{"formula": "monoclinic Ag3Co2Cu", "sg": "P2/m", "case": "strained +1.5% in shear between [100] and [010]", "xc": "EAM (force field)", "energy difference ΔE with respect to the unstrained lattice [meV atom⁻¹]": 0.558, "tangential stress [GPa]": 0.818}
{"formula": "hexagonal ordered AgGa0.5Al0.5O2", "sg": "P-6m2", "case": "-1.6% (10-10) biaxial strain", "xc": "PET-OMat-S (machine-learned potential)", "energy difference ΔE with respect to the unstrained lattice [meV atom⁻¹]": 7.079, "half-trace of the in-plane stress tensor (compression negative) [GPa]": -6.096}